DFT results

Within LDA, a 2D sheet of indium selenide (InSe) in No. 160 (1 ML) is found to have an ionization energy of 6.22 eV.
titanium molybdenum nitride (Ti₂MoN₃) in No. 71 was studied in r2SCAN, where its average DOS within approximately ±0.4 eV of the Fermi level equals 0.420 states/eV per atom.
Within r2SCAN, a Be₃CdS₃Se(112̄0) slab in No. 160 (5.4 Å thick film) is found to have a CBM depth below vacuum of 3.75 eV.
Within PBEsol, a Cd₃F₂Br₄(100) slab in No. 139 (15.8 Å thick film) is found to have an avg. NN distance r_NN of 2.412 Å, a geometric slab thickness excluding atomic radii of 16.00 Å and a shortest interatomic distance of 2.062 Å.
A neutral vacancy on the Ta sublattice in tantalum niobium carbide (TaNbC₂) in No. 166 (28-site supercell, all Δμ = 0 relative to the elemental phases) was studied in PW91 (remark: doubtful: it includes the strain energy of another functional's geometry), where its E_form equals 3.95 eV.
Within r2SCAN, a L11 NiCu(112̄0) slab (3.7 Å thick film) (remark: doubtful: it includes the strain energy of another functional's geometry) is found to have a surface energy σ of 2.14 J m-2.
Within PBE, the (100) face of calcium manganese silicide (CaMnSi) in No. 129 (5.9 Å thick film) is found to have a surface energy σ of 1.19 J m-2.
the La-Sn-Pb compound LaSn₂Pb in No. 123 was studied in MACE-MPA-0 (machine-learned potential), where its formation energy from the elements equals -0.53 eV atom⁻¹.
Within rev-vdW-DF2, PdSeO₃ in No. 11 is found to have a CBM effective mass of 1.80 m0.
zirconium titanium niobium nitride (ZrTi₂NbN₄) in No. 160 was studied in PBEsol, where its average volume per atom equals 10.2 Å³ per atom.
Within SevenNet-l3i5 (machine-learned potential), the (110) surface of HfTiRuCu in P4mm (8.8 Å film) is found to have a surface energy σ of 1.46 J m-2.
Within PET-OMat-S (machine-learned potential), a neutral S-on-Se antisite in ZrTiS2Se2 in P-3m1 (24-atom cell, from the pure elements) (remark: doubtful: it includes the strain energy of another functional's geometry) is found to have an E_form of -0.29 eV.
Within PET-MAD-S 1.6 (machine-learned potential), a neutral Nb vacancy in a sheet of NbSSe (36-atom cell, from the pure elements) is found to have an E_form of 5.23 eV.
Within PBE+D3(BJ), a neutral vacancy on the Cu sublattice in Al-Cu compound AlCu in No. 166 (calculated in a cell of 32 atoms) (remark: doubtful: the k-mesh, or the interpolation on it, may be too coarse) is found to have an average DOS within approximately ±0.4 eV of the Fermi level of 0.320 states/eV per atom.
Within PBE+D3(BJ), a sheet of InGaSSe in R3m (1 layer) is found to have a cleavage energy of 0.30 J m-2.
Within PBEsol, SnSiGeO₆ in No. 1 is found to have an enthalpy of mixing ΔH_mix from the C2 end members SnSi₂O₆ and SnGe₂O₆ of 4.500 meV/atom.